DFT results

PBE run on TaNiAl₂ (I4̄m2) (remark: doubtful: it includes the strain energy of another functional's geometry) finished: E_form = -0.2 eV atom⁻¹
SevenNet-l3i5 (machine-learned potential) run on TiTa2AlCo8 (P3m1) finished: E_form = -0.3 eV atom⁻¹
PBE run on SnGeSiCO8 (Imm2) (remark: doubtful: it includes the strain energy of another functional's geometry) finished: E_form = -1.4 eV atom⁻¹
LDA run on In₈Se₇S (P3m1) finished: E_form = -0.5 eV atom⁻¹
rev-vdW-DF2 run on AuGaO₂ (R3m) finished: E_form = -0.8 eV atom⁻¹
PBEsol run on Sc2InBN4 (P4/mmm) finished: E_form = -0.6 eV atom⁻¹
SevenNet-l3i5 (machine-learned potential) run on MnTiN₂ (P6₃/mmc) (remark: not the ground state) finished: E_form = -0.9 eV atom⁻¹
PBEsol run on TlBiI₄ (Cmmm) finished: E_form = -0.6 eV atom⁻¹
PBE+D3(BJ) run on Pb₃GeSn₂ (Imm2) finished: E_form = 0.2 eV atom⁻¹
AM05 run on ScAlN₂ (Cm) (remark: doubtful: it includes the strain energy of another functional's geometry) finished: E_form = -1.7 eV atom⁻¹
r2SCAN+D3(BJ) run on SrCdF₄ (P4/mmm) (remark: doubtful: it includes the strain energy of another functional's geometry) finished: E_form = -3.3 eV atom⁻¹
LDA run on Y₂CuO₄ (I4/mmm) (remark: doubtful: it includes the strain energy of another functional's geometry) finished: E_form = -3.2 eV atom⁻¹
vdW-DF-C09 run on α-lead(II) oxide (P4/nmm) finished: E_form = -1.3 eV atom⁻¹; vs measured: formation enthalpy -219 kJ/mol (litharge (red), 298.15 K)
PBE run on InBP₂ (P4̄m2) finished: E_form = 0.1 eV atom⁻¹
WC run on Ga₂PSb (Pmm2) (remark: doubtful: it includes the strain energy of another functional's geometry) finished: E_form = -0.2 eV atom⁻¹
r²SCAN run on ZrTaC₂ (R3̄m) (remark: doubtful: it includes the strain energy of another functional's geometry) finished: E_form = -1.0 eV atom⁻¹
MACE-MPA-0 (machine-learned potential) run on Gd₂ScAlO₆ (P4/mmm) finished: E_form = -3.3 eV atom⁻¹
PBE run on Zr₂Ta₂WRe (C2/m) finished: E_form = -0.2 eV atom⁻¹
PET-OMat-S (machine-learned potential) run on KInPI (R3m) finished: E_form = -0.6 eV atom⁻¹
PET-OMat-S (machine-learned potential) run on Nb₂Si₂Ge₃C (Fmm2) finished: E_form = 0.3 eV atom⁻¹
r²SCAN run on PbAl2HfO6 (P4/mmm) finished: E_form = -2.7 eV atom⁻¹
PBEsol run on strontium aluminum tantalate (C2/m) finished: E_form = -3.2 eV atom⁻¹
SevenNet-0 (machine-learned potential) run on CaZrPd₄P₄ (C2/m) (remark: doubtful: it relaxed to a cell whose proportions differ from the given one's by over 8%) finished: E_form = -0.8 eV atom⁻¹
MACE-MPA-0 (machine-learned potential) run on Sc₂PbHfO₆ (Pmn2₁) finished: E_form = -3.1 eV atom⁻¹
MACE-MPA-0 (machine-learned potential) run on Ru₅Ni (P6̄m2) finished: E_form = 0.1 eV atom⁻¹
r²SCAN run on HgZnSTe (P3m1) finished: E_form = -0.4 eV atom⁻¹
PBEsol run on ε-vanadyl phosphate (Cc) finished: E_form = -2.3 eV atom⁻¹; vs measured: VPO5 (phase not stated): formation enthalpy -2.4556 eV/atom (298 K)
PBE run on TiZrSe3Te (P21/m) (remark: doubtful: it includes the strain energy of another functional's geometry) finished: E_form = -1.2 eV atom⁻¹
PET-OMat-S (machine-learned potential) run on TiNbCP (R3m) finished: E_form = -0.8 eV atom⁻¹
SevenNet-0 (machine-learned potential) run on PtCoNiSi₆ (P3m1) finished: E_form = -0.4 eV atom⁻¹
PBE+U run on Sr₃Ru₂MnO₉ (P6₃mc) finished: E_form = -2.3 eV atom⁻¹
PBEsol run on Au2PdIn (Pmmm) finished: E_form = -0.3 eV atom⁻¹